{"compound": "ordered Sr0.8Ca0.2F2", "space_group": "I4/m", "method": "r2SCAN meta-GGA", "dNN(Ca–F) [Å]": 2.40, "dNN(Sr–F) [Å]": 2.49}
{"compound": "Nd(NH2SO3)3·2H2O", "space_group": "P-1", "method": "r2SCAN+rVV10", "dNN(H–O) [Å]": 0.97, "dNN(N–H) [Å]": 1.02, "dNN(S–O) [Å]": 1.45, "dNN(Nd–O) [Å]": 2.40}